Simulation summary

At the PET-MAD-S 1.6 (machine-learned potential) level, GaAl3N4 [Pm] (-3% uniaxial strain along [100], other dimensions held) shows an energy relative to the unstrained cell of 11.24 meV/atom and a uniaxial stress, positive in tension of -11.30 GPa.
According to rev-vdW-DF2, trigonal GeSc4Te7 [P-3m1] ((0001) plane strained biaxially by -1.6%) has an energy relative to the unstrained cell of 4.243 meV/atom and a mean in-plane stress, positive in tension of -1.408 GPa.
According to PET-OMat-S (machine-learned potential), CrMn2Ni3P3 [Amm2] (-2% biaxial strain in the (010) plane) has an energy relative to the unstrained cell of 7.256 meV/atom and a mean in-plane stress, positive in tension of -5.192 GPa.
At the GFN1-xTB (tight binding) level, orthorhombic ordered PbSe0.5Te0.5 [Pmc21] ((100) plane strained biaxially by +3%) shows an energy relative to the unstrained cell of 6.552 meV/atom and a mean in-plane stress, positive in tension of 1.146 GPa.
According to MACE-MPA-0 (machine-learned potential), rhombohedral AlO3Y [R32] (+1.2% [1-100] uniaxial strain) has an energy relative to the unstrained cell of 1.133 meV/atom and a uniaxial stress, positive in tension of 2.570 GPa.
According to MACE-MPA-0 (machine-learned potential), rhombohedral CdGeO3 [R-3c] ((0001) plane strained biaxially by +1%) has an energy relative to the unstrained cell of 2.704 meV/atom and a mean in-plane stress, positive in tension of 3.949 GPa.
At the PBE level, trigonal Al2GaN3 [P3m1] ((0001) plane strained biaxially by +2%) shows an energy relative to the unstrained cell of 11.84 meV/atom and a mean in-plane stress, positive in tension of 8.445 GPa.
According to r2SCAN, C54 Al2Ru (+2% [100] uniaxial strain) has an energy relative to the unstrained cell of 5.376 meV/atom and a uniaxial stress, positive in tension of 6.303 GPa.